orthorhombic Cd₂HgS₃ (Cmc2₁) by vdW-DF2 (remark: doubtful: it includes the strain energy of another functional's geometry) => formation energy per atom -0.6 eV/atom
trigonal Hf₃Ti₃Ge₂Si (P31m), neutral Ge-on-Ti antisite defect, pure-element reservoirs, 27-atom supercell by r2SCAN => defect formation enthalpy ΔHf 1.5 eV
BaCoS2O8 (C2/m), neutral He interstitial, 36-atom cell by r2SCAN => total spin moment per cell 9 Bohr magnetons, largest on-site spin moment 2.667 Bohr magnetons
(101) tetragonal NiFe surface (I4₁/amd), 12.5 Å thick film by PBEsol => calculated band gap Eg 0.0 eV
Ir3Si (I4/mcm), Ta substituting for Ir (13-fold site), 1 in 24 by r2SCAN => substitution energy E_sub -1.2 eV
rhombohedral Bi₂Te₃ (R3m) by HLE17 => effective mass of electrons 0.14 m₀; vs experiment: Bi2Te3 (tetradymite, R-3m): electron mass = 0.58 m_e (density-of-states)
Ti₄Mo₃, film, in (10-11) orientation,, parent-cubic {433} orientation, with a thickness of about 11 Å by LDA => calculated band gap Eg 0.0 eV
(001) triclinic ZnVO₃ surface (P-1), 15.0 Å thick film by r2SCAN => total magnetic moment per atom 0.2 Bohr magnetons per atom
(010) monoclinic RbCl₂F surface (Cm), 9.2 Å thick film by HSE06 => calculated min. direct gap 4.375 eV
hexagonal Ru₂B₃ (P6₃/mmc), Ga-for-B substitution (3-fold site), with 16.7% gallium by revTPSS => electronic DOS in a window of about ±0.4 eV centered on the Fermi energy 0.313 states/eV per atom
In3Al2AsSb4 (Imm2), neutral Sb-on-In antisite (site 3 of 3), 30-atom cell by HSE06 => calculated energy of the lowest unoccupied state relative to the highest occupied state 0.262 eV
NbPt2 (I4/mmm), (110) surface, 7.2 Å film by HISS (remark: doubtful) => workfunction 4.9 eV
YSc7N8 (Fm-3m), neutral Sc vacancy (site 1 of 2), 32-atom cell by r2SCAN+D3(BJ)-ATM (remark: doubtful: the moment doesn't fit the electron count, so bands are partly filled on this k-mesh) => calculated widest gap in the density of states around EF 0.313 eV, calculated energy of the lowest unoccupied state relative to the highest occupied state 0.000 eV
HfZrPtTe6 (P3m1), neutral Te vacancy (site 3 of 6), 36-atom cell, from the pure elements by MS0 (remark: doubtful: it includes the strain energy of another functional's geometry) => defect formation enthalpy ΔHf 2.9 eV
WCr2 (I4/mmm), (001) surface, 4.4 Å film by PBEsol => E_surf 3.7 J/m²
Ag2SiSSe2 (Cmc21) by PBEsol => directionally averaged hole effective mass (harmonic mean) 0.764 m₀
monoclinic CsBiO₂ (C2/c), Pb-for-Bi substitution, site fraction 1/8 by PBEsol => substitution energy E_sub 1.3 eV
ordered AlP₀.₅As₀.₅, film, in (110) orientation,, roughly 8 Å in thickness, outermost As sites occupied by N by r2SCAN => calculated band gap Eg 1.4 eV
monoclinic AgCuGa₂Se₂Te₂ (C2), I-for-Te substitution, site fraction 1/10 by PBEsol (remark: doubtful) => substitution energy E_sub 0.4 eV
(101) tetragonal Zr₂Sn surface (I4/mcm), 10.9 Å thick film by v2-sregTM => workfunction 3.7 eV
cubic ZrAl₃, Ta-for-Zr substitution, site fraction 1/8 by LDA (remark: doubtful) => substitution energy E_sub 1.4 eV
monoclinic TaW₂S₃Se₃ (Cm), 2D form, 1-layer by r2SCAN => electronic DOS in a window of about ±0.2 eV centered on the Fermi energy 0.319 states/eV per atom
(110) tetragonal CrCo₅Al₄ surface (P4/mmm), 6.0 Å thick film by PET-OMat-S (machine-learned potential) => E_surf 2.1 J/m²
RhNiAuIn (F-43m), neutral Au-on-Ni antisite, 32-atom cell, from the pure elements by r2SCAN+rVV10 => defect formation enthalpy ΔHf 0.1 eV